Calculated properties

PBE+D3 run on PbFCl-type barium hydride chloride, (100) surface, 6.6 Å thick film finished: electron affinity = 1.35 eV
PBE+D3(BJ) run on TlGaGe2Te2 (R3m), neutral Ga vacancy, 24-atom cell, from the pure elements finished: defect formation energy = 1.92 eV